Compound, Space group, Functional, Result
AcAgSe2, P21/c, r2SCAN, density 7.52 g/cm³; energy above competing phases -29 meV/atom; cohesive energy 4.43 eV/atom
Sn(PO4)F, Pnma, HSE06, theoretical least direct gap 4.98 eV; theoretical band gap with spin-orbit coupling 4.97 eV
Mg2CdZn2S5, I-4m2, HSE06, theoretical least direct gap 3.39 eV
MnTi2S6, C2/m, r2SCAN, formation energy -1.24 eV/atom